Relaxed structures from a DFT study of interstitial Cu at the In core of the perfect 60° dislocation in InP (F-43m)

They can include metastable forms and reference structures, such as a clean host or a free molecule. Learned potentials proposed many of the starting structures, and made any amorphous part.

The defect in the dipole's cell (CuIn288P288, charge +1), relaxed in r2SCAN:
577
Lattice="19.6787 -20.5315 -0.9592 23.5939 20.5315 0.4259 0 0 16.707" pbc="T T T"
P 23.929 -3.848 -0.061
In 19.052 -2.975 -0.067
In 26.334 -2.986 -0.057
P 16.712 -3.881 0.04
P 21.712 -7.256 0.125
P 29.092 -7.188 0.139
In 24.114 -6.408 0.092
P 31.543 -3.562 0.089
P 21.521 -17.528 0.212
In 23.98 -16.656 0.205
P 24.139 -14.088 0.225
In 26.585 -13.259 0.229
P 26.641 -10.67 0.192
In 21.778 -9.816 0.201
In 29.073 -9.807 0.217
In 16.909 -6.418 0.209
In 31.515 -6.226 0.194
P 11.421 -0.629 0.239
In 16.814 -16.672 0.272
P 16.952 -14.121 0.339
In 19.348 -13.237 0.264
P 19.38 -10.683 0.262
In 14.626 -9.844 0.4
P 14.554 -7.316 0.411
Cu 35.766 -4.953 0.386
In 34.084 -2.769 0.403
P 12.247 -10.71 0.537
In 12.064 -3.082 0.457
In 9.83 -6.614 0.644
P 42.15 -0.457 0.585
In 37.491 0.451 0.618
P 34.996 -0.377 0.699
P 7.414 -7.331 0.769
P 9.805 -4.127 0.803
P 38.004 2.967 0.771
In 5.363 -2.933 0.933
In 33.451 4.071 0.944
In 35.862 7.308 0.892
P 33.445 6.574 1.004
P 6.042 -0.447 1.143
In 1.332 0.472 1.107
P 31.093 3.19 1.069
In 31.021 10.686 1.109
In 8.575 0.383 1.165
P 9.214 2.898 1.194
In 28.663 7.356 1.177
P 28.622 9.879 1.209
In 11.795 3.598 1.277
P 11.771 6.25 1.255
P 26.314 6.425 1.304
In 14.185 7.194 1.32
P 14.189 9.825 1.257
P 21.491 9.811 1.342
In 16.624 10.633 1.327
In 23.891 10.692 1.308
P 23.958 13.249 1.347
P 16.729 13.293 1.327
In 26.355 14.153 1.299
P 16.857 2.955 1.442
In 26.446 3.882 1.357
P 19.117 6.391 1.381
In 21.522 7.248 1.369
In 19.218 14.097 1.369
P 19.426 16.663 1.438
P 26.549 16.701 1.396
In 21.894 17.557 1.44
P 14.923 -0.557 1.465
P 24.108 2.961 1.467
In 19.262 3.822 1.471
In 17.262 0.402 1.63
P 22.16 -0.463 1.721
P 29.316 -0.411 1.713
In 24.521 0.429 1.71
P 20.282 -3.85 2.042
In 22.66 -2.988 2.002
In 31.413 0.871 2.026
P 27.669 -3.805 2.069
In 15.502 -3.006 2.11
In 30.093 -2.881 2.124
P 25.373 -7.245 2.192
In 20.488 -6.4 2.207
In 27.791 -6.382 2.209
In 20.363 -16.654 2.306
P 20.525 -14.098 2.347
In 22.943 -13.231 2.314
P 22.991 -10.666 2.291
P 30.264 -10.735 2.32
In 25.411 -9.82 2.274
P 18.111 -7.275 2.297
P 32.696 -7.186 2.317
P 17.941 -17.562 2.351
In 15.809 -13.23 2.439
In 18.191 -9.821 2.355
P 15.809 -10.694 2.476
In 13.365 -6.477 2.513
P 13.223 -3.958 2.523
P 35.418 -3.828 2.46
In 11.054 -9.906 2.642
In 35.15 -6.482 2.569
In 37.952 -2.974 2.577
P 11.018 -7.4 2.714
P 38.575 -0.472 2.699
In 41.034 0.443 2.681
In 34.033 0.696 2.842
In 6.291 -6.441 2.876
In 8.777 -3.175 2.921
In 36.953 3.928 2.876
P 6.376 -3.907 3.003
P 34.559 3.17 3.012
P 37.015 6.451 2.965
In 32.263 7.378 3.109
P 2.451 -0.426 3.193
In 4.922 0.464 3.227
In 29.917 4.055 3.171
P 32.223 9.888 3.181
P 9.525 -0.733 3.285
P 5.48 2.994 3.251
In 7.99 3.792 3.278
P 8.101 6.379 3.283
P 29.872 6.561 3.252
In 10.564 7.173 3.333
In 12.985 10.715 3.343
In 27.45 10.727 3.311
In 13.559 0.253 3.429
P 13.138 2.838 3.388
P 15.451 6.369 3.425
In 25.116 7.281 3.397
P 17.863 9.819 3.419
P 25.071 9.831 3.39
In 20.291 10.663 3.431
P 27.486 13.264 3.376
In 22.798 14.116 3.445
P 27.647 3.015 3.451
In 15.553 3.776 3.499
In 22.895 3.841 3.544
P 22.738 6.396 3.461
In 17.873 7.23 3.458
P 20.376 13.23 3.459
P 23.02 16.671 3.525
In 25.444 17.593 3.498
P 20.516 2.968 3.577
P 18.542 -0.458 3.761
P 25.757 -0.47 3.833
In 20.913 0.424 3.774
In 28.069 0.505 3.765
P 23.931 -3.847 4.116
In 19.052 -2.975 4.11
In 26.337 -2.987 4.124
P 16.712 -3.881 4.217
P 21.712 -7.256 4.302
P 29.077 -7.195 4.318
In 24.115 -6.408 4.269
P 31.567 -3.577 4.26
P 21.519 -17.531 4.389
In 16.813 -16.675 4.449
In 23.978 -16.657 4.382
P 24.137 -14.09 4.402
In 26.583 -13.261 4.407
In 19.347 -13.238 4.441
P 19.38 -10.684 4.439
P 26.638 -10.673 4.37
In 21.778 -9.816 4.378
In 29.069 -9.812 4.398
In 16.909 -6.418 4.385
In 31.493 -6.235 4.386
P 11.422 -0.63 4.417
P 16.952 -14.124 4.516
In 14.626 -9.845 4.577
P 14.553 -7.317 4.588
In 12.064 -3.083 4.634
In 34.172 -2.899 4.583
P 12.247 -10.71 4.714
In 9.83 -6.615 4.821
P 42.144 -0.461 4.764
In 37.479 0.444 4.795
P 7.415 -7.332 4.946
P 35.007 -0.434 4.858
P 38.005 2.96 4.948
P 9.805 -4.128 4.98
In 5.362 -2.933 5.111
In 33.451 4.072 5.125
In 35.862 7.308 5.069
P 31.094 3.188 5.246
P 33.445 6.574 5.182
P 6.041 -0.447 5.321
In 8.573 0.383 5.343
In 1.327 0.47 5.285
In 31.022 10.685 5.286
P 9.214 2.897 5.372
P 11.772 6.248 5.433
In 28.663 7.355 5.355
P 14.205 9.817 5.439
P 28.623 9.877 5.386
In 11.794 3.598 5.455
In 26.447 3.881 5.534
P 26.314 6.425 5.481
In 14.185 7.195 5.5
In 21.52 7.248 5.546
P 21.488 9.812 5.519
In 16.643 10.644 5.515
In 23.888 10.692 5.485
P 16.754 13.233 5.549
P 23.957 13.248 5.526
In 19.198 14.1 5.549
In 26.353 14.152 5.477
P 14.923 -0.558 5.642
P 16.856 2.954 5.618
P 24.108 2.961 5.644
In 19.261 3.823 5.646
P 19.115 6.391 5.556
P 19.414 16.659 5.621
P 26.549 16.7 5.575
In 21.877 17.553 5.62
In 17.262 0.401 5.807
P 22.161 -0.463 5.897
P 29.322 -0.417 5.888
In 24.522 0.429 5.886
P 20.282 -3.85 6.219
P 27.68 -3.803 6.244
In 22.661 -2.989 6.179
In 31.423 0.862 6.188
In 15.502 -3.006 6.287
In 30.116 -2.888 6.297
P 25.37 -7.245 6.37
In 20.487 -6.401 6.384
In 27.787 -6.381 6.39
P 17.938 -17.567 6.528
In 20.36 -16.657 6.483
P 20.524 -14.1 6.524
In 22.941 -13.232 6.491
P 22.99 -10.666 6.468
P 30.274 -10.729 6.496
In 18.19 -9.821 6.532
In 25.409 -9.82 6.452
P 18.11 -7.276 6.473
P 32.727 -7.167 6.484
In 15.808 -13.232 6.615
In 35.193 -6.392 6.648
P 15.809 -10.696 6.653
In 13.364 -6.478 6.69
P 13.223 -3.959 6.7
P 35.392 -3.815 6.668
In 37.912 -2.986 6.747
In 11.053 -9.907 6.819
P 11.018 -7.401 6.891
P 38.565 -0.483 6.876
In 41.022 0.438 6.858
In 34.046 0.668 6.994
In 36.952 3.924 7.05
In 6.291 -6.441 7.052
In 8.778 -3.175 7.097
P 37.015 6.447 7.141
P 6.376 -3.908 7.18
P 34.563 3.15 7.182
In 29.918 4.05 7.349
In 32.263 7.375 7.288
P 2.448 -0.427 7.37
In 4.92 0.464 7.404
P 5.48 2.994 7.428
P 29.872 6.557 7.429
P 32.223 9.886 7.359
P 9.526 -0.733 7.462
In 7.99 3.794 7.455
P 8.104 6.38 7.459
In 10.567 7.179 7.509
In 12.998 10.735 7.512
In 27.449 10.727 7.487
In 13.558 0.252 7.605
P 13.137 2.836 7.565
P 27.647 3.013 7.627
P 15.452 6.365 7.602
P 22.736 6.396 7.637
In 17.875 7.222 7.64
In 25.115 7.281 7.573
P 17.867 9.801 7.603
P 25.07 9.83 7.566
In 20.286 10.663 7.61
P 20.37 13.23 7.635
P 27.486 13.263 7.552
In 22.789 14.114 7.622
In 15.552 3.775 7.676
In 22.894 3.841 7.72
P 23.014 16.67 7.701
In 25.438 17.592 7.674
P 20.515 2.967 7.753
P 18.542 -0.458 7.938
In 20.912 0.423 7.95
In 28.074 0.503 7.937
P 25.76 -0.47 8.008
P 23.933 -3.847 8.292
In 19.051 -2.975 8.287
In 26.34 -2.987 8.295
In 24.112 -6.408 8.445
P 16.712 -3.882 8.394
P 31.576 -3.569 8.443
P 26.641 -10.672 8.546
P 21.71 -7.256 8.479
P 29.087 -7.192 8.491
In 31.508 -6.227 8.544
P 21.518 -17.532 8.566
In 16.812 -16.676 8.625
In 23.977 -16.657 8.558
P 24.138 -14.09 8.578
In 26.583 -13.26 8.583
In 19.347 -13.239 8.618
P 19.379 -10.684 8.616
In 21.777 -9.816 8.555
In 29.073 -9.808 8.57
In 16.909 -6.419 8.562
P 11.421 -0.631 8.593
P 16.951 -14.124 8.693
In 14.625 -9.846 8.753
P 14.553 -7.318 8.765
In 12.064 -3.084 8.81
In 34.2 -2.891 8.758
P 12.247 -10.712 8.89
P 42.14 -0.464 8.939
In 9.83 -6.615 8.997
P 34.999 -0.42 9.047
In 37.472 0.443 8.969
P 7.415 -7.331 9.122
P 38.004 2.959 9.124
P 9.806 -4.128 9.157
In 35.861 7.305 9.245
In 5.362 -2.933 9.287
In 33.458 4.056 9.296
P 31.097 3.181 9.423
P 33.447 6.562 9.357
P 6.041 -0.448 9.496
In 8.573 0.383 9.519
In 1.323 0.469 9.461
P 9.214 2.898 9.548
In 28.662 7.355 9.53
In 31.02 10.686 9.462
In 11.794 3.599 9.631
P 11.773 6.25 9.609
P 14.207 9.82 9.611
P 28.622 9.877 9.562
In 26.445 3.881 9.708
P 19.118 6.384 9.736
P 26.313 6.424 9.657
In 14.186 7.2 9.673
In 21.52 7.248 9.723
P 21.489 9.811 9.696
In 16.642 10.663 9.679
In 23.888 10.691 9.662
P 23.957 13.248 9.701
P 16.731 13.25 9.682
In 19.177 14.095 9.722
In 26.352 14.152 9.653
P 26.549 16.7 9.75
P 14.923 -0.558 9.818
P 16.857 2.952 9.795
P 24.106 2.961 9.82
In 19.263 3.818 9.824
P 19.4 16.657 9.79
In 21.864 17.55 9.794
In 17.262 0.4 9.984
P 22.16 -0.462 10.074
P 29.32 -0.416 10.065
In 24.521 0.428 10.06
P 20.282 -3.85 10.395
P 27.676 -3.804 10.421
In 22.66 -2.988 10.354
In 31.421 0.86 10.382
P 25.37 -7.245 10.545
In 15.502 -3.007 10.464
In 30.11 -2.889 10.459
P 22.99 -10.666 10.644
In 25.409 -9.82 10.626
In 20.487 -6.4 10.561
In 27.787 -6.382 10.558
P 17.938 -17.567 10.704
In 20.36 -16.656 10.659
P 20.524 -14.099 10.7
In 22.941 -13.232 10.667
P 30.275 -10.728 10.67
In 18.19 -9.821 10.709
P 18.11 -7.276 10.651
P 32.726 -7.166 10.654
In 15.808 -13.232 10.791
P 15.809 -10.696 10.83
In 35.193 -6.391 10.79
In 13.364 -6.479 10.866
P 13.223 -3.959 10.877
P 35.391 -3.815 10.865
In 37.912 -2.986 10.921
In 11.053 -9.907 10.995
P 38.566 -0.483 11.049
In 41.023 0.439 11.032
P 11.018 -7.401 11.068
In 6.291 -6.441 11.229
In 34.047 0.668 11.184
In 36.952 3.924 11.225
In 8.778 -3.175 11.273
P 37.015 6.448 11.318
P 6.376 -3.908 11.356
P 34.562 3.149 11.367
P 2.449 -0.427 11.545
In 29.917 4.052 11.52
In 32.263 7.375 11.458
P 32.222 9.886 11.533
P 9.526 -0.733 11.637
In 4.92 0.464 11.579
P 5.48 2.994 11.604
In 7.991 3.794 11.631
P 8.104 6.381 11.635
P 29.872 6.558 11.603
P 13.138 2.837 11.741
In 10.568 7.179 11.684
In 25.115 7.281 11.75
P 25.07 9.83 11.744
In 12.998 10.737 11.68
In 27.449 10.727 11.664
P 27.486 13.263 11.728
In 13.558 0.253 11.782
P 27.647 3.015 11.802
P 15.452 6.366 11.777
P 22.737 6.396 11.814
In 17.874 7.225 11.813
P 17.866 9.804 11.768
In 20.286 10.664 11.785
P 20.371 13.231 11.804
In 22.79 14.114 11.795
In 25.438 17.592 11.848
P 20.516 2.968 11.933
In 15.552 3.776 11.852
In 22.894 3.841 11.897
P 23.014 16.67 11.871
P 18.542 -0.458 12.115
In 20.913 0.424 12.128
In 28.068 0.505 12.11
P 25.755 -0.47 12.184
P 23.93 -3.848 12.468
In 19.052 -2.975 12.463
In 26.336 -2.987 12.47
In 24.115 -6.408 12.622
P 16.712 -3.881 12.571
P 31.561 -3.575 12.625
P 21.519 -17.53 12.742
In 23.978 -16.657 12.735
P 26.639 -10.672 12.722
In 21.778 -9.816 12.731
In 29.07 -9.811 12.743
P 21.712 -7.256 12.656
P 29.078 -7.194 12.665
In 16.909 -6.418 12.739
In 31.494 -6.232 12.705
In 16.813 -16.675 12.8
P 24.138 -14.09 12.755
In 26.583 -13.26 12.759
In 19.347 -13.238 12.794
P 19.38 -10.683 12.793
P 11.421 -0.63 12.77
P 16.951 -14.123 12.869
In 14.626 -9.845 12.93
P 14.553 -7.317 12.941
In 34.167 -2.887 12.922
In 12.064 -3.083 12.987
P 12.247 -10.71 13.067
P 42.145 -0.46 13.114
In 37.48 0.444 13.142
In 9.83 -6.615 13.174
P 35.005 -0.433 13.236
P 7.415 -7.332 13.298
P 9.805 -4.128 13.334
P 38.005 2.96 13.301
In 35.862 7.308 13.421
In 5.363 -2.933 13.462
In 33.451 4.072 13.469
P 33.445 6.574 13.532
In 1.327 0.47 13.636
P 31.092 3.192 13.599
In 31.021 10.685 13.638
P 6.042 -0.447 13.672
In 8.574 0.383 13.695
P 9.214 2.898 13.724
In 28.663 7.355 13.706
P 28.623 9.877 13.739
In 11.795 3.599 13.807
P 11.773 6.25 13.785
P 26.314 6.424 13.834
In 14.186 7.198 13.848
P 14.206 9.821 13.783
In 16.643 10.651 13.846
In 23.888 10.692 13.838
P 16.754 13.242 13.818
In 26.353 14.152 13.828
In 26.446 3.881 13.885
P 19.115 6.393 13.914
In 21.521 7.249 13.9
P 21.488 9.812 13.873
P 23.957 13.249 13.875
In 19.199 14.102 13.896
P 26.549 16.701 13.924
P 14.923 -0.557 13.995
P 16.857 2.955 13.972
P 24.107 2.961 13.997
In 19.262 3.824 14.003
P 19.414 16.662 13.96
In 21.878 17.554 13.967
P 29.314 -0.409 14.24
In 17.262 0.402 14.161
In 24.521 0.429 14.238
P 22.16 -0.463 14.251
In 22.66 -2.988 14.531
In 31.416 0.867 14.541
P 20.281 -3.85 14.572
P 27.669 -3.805 14.598
In 15.502 -3.006 14.64
In 30.092 -2.88 14.635
P 25.373 -7.244 14.723
In 20.488 -6.4 14.737
In 27.791 -6.382 14.739
In 20.363 -16.653 14.836
In 22.943 -13.231 14.844
P 22.991 -10.665 14.821
P 30.266 -10.731 14.847
In 25.411 -9.819 14.804
P 18.111 -7.275 14.827
P 32.696 -7.177 14.824
P 17.941 -17.56 14.881
P 20.526 -14.097 14.877
In 18.191 -9.821 14.885
In 35.158 -6.46 14.877
In 15.809 -13.23 14.968
P 15.809 -10.694 15.006
In 13.365 -6.478 15.043
P 13.223 -3.958 15.054
P 35.422 -3.793 15.072
In 37.962 -2.963 15.095
In 11.053 -9.906 15.172
P 11.018 -7.4 15.245
P 38.577 -0.464 15.227
In 41.037 0.447 15.209
In 34.039 0.697 15.344
In 6.291 -6.441 15.405
In 36.953 3.928 15.4
P 6.376 -3.907 15.532
In 8.778 -3.175 15.45
P 34.56 3.17 15.537
P 37.016 6.451 15.495
In 32.263 7.378 15.638
P 2.451 -0.425 15.722
In 29.916 4.054 15.7
P 32.223 9.888 15.711
P 9.526 -0.733 15.814
In 4.923 0.464 15.756
P 5.481 2.994 15.781
In 7.991 3.793 15.808
P 8.102 6.38 15.812
P 29.872 6.56 15.782
In 27.45 10.727 15.84
P 13.139 2.839 15.918
In 10.566 7.175 15.86
In 25.116 7.281 15.926
P 25.071 9.831 15.92
In 12.988 10.722 15.851
P 27.485 13.264 15.904
In 13.559 0.254 15.959
P 27.646 3.016 15.981
In 15.553 3.777 16.029
P 15.452 6.37 15.954
P 22.738 6.396 15.99
In 17.873 7.233 15.994
P 17.862 9.822 15.951
In 20.291 10.663 15.963
P 20.376 13.231 15.98
In 22.798 14.116 15.973
P 23.02 16.671 16.047
In 25.444 17.593 16.024
P 20.516 2.968 16.108
In 22.895 3.841 16.073
P 18.542 -0.458 16.292
In 20.913 0.424 16.304
In 28.068 0.507 16.292
P 25.756 -0.469 16.363
